Calculated properties

Compound  Theory  Remark  Hopping rate per path in the easiest direction at 25 °C [s⁻¹]  Hopping rate per path in the easiest direction at 100 °C [s⁻¹]  Hopping rate per path in the easiest direction at 250 °C [s⁻¹]  Hopping rate per path in the easiest direction at 400 °C [s⁻¹]
a single Ag adatom on Ru(0001)  transition-state theory on r²SCAN+rVV10  this method missed its lab check on barriers; the program warned about an electronic state; only a scale, as the barrier is under 3 kT  7.5e+10  1.3e+11  2.4e+11  3.4e+11